formula & space group & functional & remark & result \\
\hline
CaSmAlGeO6 & #7 & DFT-r2SCAN & - & E_form -3.05 eV/atom \\
YGeNbO6 & #14 & DFT-r2SCAN & - & volume per atom 11.6 Å³ per atom \\
Nb4PtZn2 (0 2 1) surface & #65 & DFT-r2SCAN & - & γ_surf 2.24 J m⁻² \\
Na3AlO3 (0 0 1) surface & #12 & DFT-r2SCAN & perhaps lowered by a distortion & γ_surf 0.70 J m⁻² \\
ThAl4C4 & #87 & DFT-r2SCAN & - & volume per atom 12.5 Å³ per atom \\
ZnSi2N2 & #36 & DFT-HSE06 & - & calculated electronic band gap 0.67 eV \\
MgCd2Te3 & #9 & r2SCAN+rVV10 & - & net magnetic moment μ 0.00 μB/atom \\
TlB4O6 & #148 & DFT-r2SCAN & - & volume per atom 12.1 Å³ per atom \\